First-principles data

| compound | space group | system | theory | distance from the La atom to its nearest neighbour, Se (charge 0) [Å] | displacement of the La atom from the lattice site (charge 0) [Å] |
|---|---|---|---|---|---|
| rhombohedral Bi2Se3 | R-3m | La on Bi's site | r2SCAN+rVV10 | 2.98 | 0.00 |